DFT results

r²SCAN gives Hf27N26 (space group Fm-3m) a shear modulus of 163 GPa and a Young's modulus of 408 GPa. LDA gives As5K2LiSi4Te2 (space group Cmc2_1) a shear modulus of 17 GPa and a Young's modulus of 44 GPa.